First-principles data

monoclinic hafnium oxide, lithium-titanium pair (Li_{i}–Ti_{Hf}), charge 0, spin 1/2, about C1 symmetry, nucleus: Ti with 7 O at 2.02 to 2.41 Å and 1 Li at 2.31 Å, part of the defect and with the most spin
functional: HSE06
net spin on the atom (in its Voronoi cell): 0.877 electrons
net s spin on the atom (in its PAW sphere): 0.006 electrons
net p spin on the atom (in its PAW sphere): 0.008 electrons
net d spin on the atom (in its PAW sphere): 0.860 electrons